Zr₂MoIn (P4/mmm), partner: GaN(10-10), face: (1 1 0)
functional: r2SCAN+rVV10
work of adhesion to GaN(10−10) by r2SCAN+rVV10: 3.14 J/m²
wetting ratio with GaN(10−10) by r2SCAN+rVV10: 0.75
energy of the interface with GaN(10−10) by r2SCAN+rVV10: 1.03 J/m²

cubic C (100)/monoclinic HfZrO₄ (001) [ferroelectric hafnia (100)] heterojunction
functional: r2SCAN+rVV10 with HSE06 band edges
valence offset (film less substrate): 3.48 eV
conduction offset (film less substrate): 3.07 eV

bilayer with WTeSe on top of PtTe₂
functional: r2SCAN+rVV10 with HSE06 band edges
electron barrier from the lower sheet into the upper: 0.0500 eV

cubic RbMnF₃ (100)/B3 AlSb (100)
functional: r2SCAN+rVV10
work of separation: 1.30 J/m²
shortest distance across: 1.74 Å
interface dipole: -1.92 eV

cubic Si (110)/orthorhombic ZnSb (100)
functional: r2SCAN+rVV10
work of separation: 1.56 J/m²
shortest distance across: 2.34 Å
interface dipole: 0.535 eV

Pm-3m ThTe(100) on Pm-3m CsPbF3(100), fit 2
functional: r2SCAN+rVV10
shortest distance across: 2.23 Å
interface dipole: -0.0636 eV

Pm-3m ZrIr3(110) on Pnma NaMgF3(001)
functional: r2SCAN+rVV10 with HSE06 band edges
remark: this method failed a lab check: a barrier's change between two metals on one substrate
electron barrier: 2.87 eV
hole barrier: 6.74 eV

ZrSi contact on Ge (111)
functional: r2SCAN with HSE06 band edges
electron barrier: 0.495 eV
hole barrier: 0.157 eV

P63/m Sr3GaN3(0001) on Fm-3m PbF2(111)
functional: r2SCAN+rVV10 with HSE06 band edges
valence offset (film less substrate): 2.89 eV
conduction offset (film less substrate): -1.12 eV

γ-Sr₂GeSe₄ (100)/cubic Si (110)
functional: r2SCAN+rVV10
work of separation: 0.839 J/m²
shortest distance across: 2.34 Å
interface dipole: -1.83 eV

body-centered cubic Nb (110)/cubic AlP (110)
functional: r2SCAN+rVV10
shortest distance across: 2.43 Å
interface dipole: 0.190 eV

Fe₃Ir (P4/mmm)
functional: r²SCAN
density: 11.79 g/cm³
cohesive energy: 5.42 eV/atom
states at Fermi level: 0.339 per eV per atom